DFT results

1. Al3Pd2 in P63/mmc: rMS-RPBEl formation energy -0.59 eV/atom
2. CuS2Y in P3m1: PBEsol formation energy -1.45 eV/atom
3. CoGe2La in Cmcm: r2SCAN formation energy -0.68 eV/atom
4. As2In5P2Sb in R3m: rSCAN (remark: doubtful: it includes the strain energy of another functional's geometry) formation energy -0.32 eV/atom
5. NiO6SrTe in P312: PBEsol formation energy -1.57 eV/atom
6. RbAg3Cl6 in Cmmm: PET-MAD-S 1.6 (machine-learned potential) formation energy -0.92 eV/atom
7. Al2EuPt in Cmcm: PBEsol formation energy -0.88 eV/atom
8. S2Sn3Te in Immm: TPSS (remark: doubtful: it includes the strain energy of another functional's geometry) formation energy -0.37 eV/atom